Simulation summary

- O vacancy in a stack of orthorhombic Hf0.5Zr0.5O2 between TiN(111) electrodes, at interface 1, 1.1 Å away from the last atomic plane of the electrode, bonded to 3×Ti and 1×Zr, 6.3×10¹³ cm⁻²: LAK (remark: one site in one model) electrons donated by the defect to the electrode (Bader) 0.77
- Ti on Hf's site in a stack of monoclinic HfO2(001) between TiN(111) electrodes, 2.8 Å from the electrode's outer plane at interface 1, at a site bonded to 6 O, 6.3×10¹³ per cm²: GGA-PBEsol (remark: one site in one model) electrons donated by the defect to the electrode (Bader) -0.14, net atomic charge of Ti from Bader analysis 1.86 e
- F on O's site in a stack of amorphous HfO2 between W(110) electrodes with 6.2 more O per nm², 1.6 Å from the electrode's outer plane at interface 1, at a site bonded to 1 Hf + 2 W, 8.8×10¹³ per cm²: r²SCAN (remark: one site in one model) electrons donated by the defect to the electrode (Bader) 0.48, F–Hf bond length, the shortest bond of the F atom 2.14 angstrom, net atomic charge of F from Bader analysis -0.80 e